| crystal | space group | case | theory | remark | result |
|---|---|---|---|---|---|
| InAl4P5 | Imm2 | +2.25% shear strain between [100] and [001] | GW (G0W0@r2SCAN) | - | theoretical band gap 2.19 eV |
| tetragonal Co3ZnAl2 | P4/mmm, No. 123 | - | PBEsol | - | volume 11.2 Å³/atom |
| orthorhombic ordered Sc0.5In0.5N | Pmn21, No. 31 | - | TPSSh | - | theoretical band gap 2.12 eV |
| Hf2TiSb | P4/mmm | - | WC | doubtful: it includes the strain energy of another functional's geometry | energy of formation -0.30 eV/atom |